formula  space group  functional  result  expt.
CrO(OH)  R3m  r2SCAN+U  ΔHf -1.91 eV per atom  Cr2O3(H2O) (phase not stated): formation enthalpy -358 kcal/mol, or -1.94 eV/atom (298 K)
SrYPt2  Cmcm  PBE  mass per unit volume 9.47 g/cm3; E_coh 5.18 eV per atom; density of states at the Fermi level 0.52 per eV per atom  -